DFT results

formula; space group; system; theory; remark; result; measured
EuMg2Au2; I4/mmm, tetragonal; -; MACE-MPA-0 (machine-learned potential); -; lowest optical phonon frequency at Γ (imaginary shown as negative) 56.50 cm⁻¹; -
Rb2CaBr4; I4/mmm, tetragonal; -; LAK; -; average volume per atom 39.1 Å³/atom; -
Ti2I3Br3; Amm2, orthorhombic; -; rev-vdW-DF2; -; theoretical bandgap 0.00 eV; -
Cu3CdHfO6; R3m; -; vdW-DF-C09; -; magnetic moment 0.00 μB/atom; -
TiCoNiAl; P4222, tetragonal; -; DFT (LDA); doubtful: it includes the strain energy of another functional's geometry; formation energy from the elements -0.57 eV per atom; -
Ag2CaSiS4; Pmn21, orthorhombic; under biaxial strain of +3% in the (001) plane, other dimensions fixed; DFT-HSE06; -; theoretical bandgap 2.86 eV; -
Ge2H8N2; P21/c, monoclinic; at 2 gigapascals; MACE-MPA-0+D3(BJ) (machine-learned potential); -; average volume per atom 10.4 Å³/atom; -
Li2HgGeS2Se2; Fmm2, orthorhombic; +2% equibiaxial strain in (001); GW (G₀W₀@HSE06); -; theoretical minimum direct band gap 2.654 eV; -
Sc5GaTe4; I4/m, tetragonal; -; DFT-r2SCAN; -; formation energy from the elements -1.21 eV per atom; -
CaPbP2O8; C2/c, monoclinic; -; DFT-PBEsol; -; "strong optical absorption onset E_onset at 10 μm⁻¹ 2.536 eV; power reflection coefficient at 589 nm 15.05 %; imaginary part of the refractive index at 589 nm 0.110; optical constant n at 193 nm 1.877; imaginary part of the refractive index at 193 nm 0.109"; -
Ag8In3Bi; R3m, rhombohedral; -; PET-MAD-S 1.6 (machine-learned potential); -; lowest optical phonon frequency at Γ (imaginary shown as negative) -37.14 cm⁻¹; -
AuSnSb; F-43m, cubic; -; vdW-DF-cx; -; "⟨vF⟩ 6.668 10⁵ m/s; arithmetic mean of the Voigt and Reuss shear moduli 10.24 GPa; VRH-averaged elastic modulus E 29.29 GPa; C11 96.76 GPa; C12 56.29 GPa; C44 6.25 GPa"; -
chalcopyrite silver gallium diselenide; -; +1.5% shear, axes [110] and [001]; DFT-PBEsol; -; "E_strain 0.399 meV per atom; τ_shear 0.347 GPa"; -
Y4HfZr3O14; R-3m, rhombohedral; +1.5% equibiaxial strain in (0001); DFT-PBEsol; -; average volume per atom 13.1 Å³/atom; -
Pb (metallic lead); I4/mmm, tetragonal; -; DFT (LDA); -; "density of electronic states g(E) within roughly 0.4 eV on either side of the Fermi level 0.485 states/eV per atom; arithmetic mean of the Voigt and Reuss shear moduli 12.51 GPa; VRH-averaged elastic modulus E 34.77 GPa; C11 72.74 GPa; C12 35.88 GPa; C13 48.85 GPa"; "Pb (Fm-3m): shear modulus 5.59 GPa (cast); Pb (fcc, Fm-3m): Young's modulus 16 GPa (298 K)"
Hf3Al5; Pmmm, orthorhombic; in the unit cell of Hf3Ga5; DFT (LDA); -; density of electronic states g(E) within roughly 0.2 eV on either side of the Fermi level 0.492 states/eV per atom; -